Simulation summary

r2SCAN run on amorphous InGaZnO4 (cooled at 3 K/ps), O atom (bonded to 2 In, 1 Ga and 1 Zn; 2.90 Å from the defect) at interstitial H (charge -1; as a hydroxyl; nearest metals Ga at 2.2 Å, In at 2.5 Å, Zn at 2.6 Å, Ga at 2.7 Å and Ga at 2.8 Å) (remark: not checked against measurements; a learned potential made the glass; it may ionize in a larger cell; metals trap two of the electrons, and in HSE06 such forms are almost never as stable as charge +1; includes a lasting rearrangement of the glass; without the cell's charged background, about 0.2 eV higher per unit of positive charge; with the core hole its sign may differ) finished: ΔEB(O 1s, initial state) with respect to the pristine-film O average = -0.07 eV, defect-induced initial-state shift in the O 1s binding energy of the same atom = 0.37 eV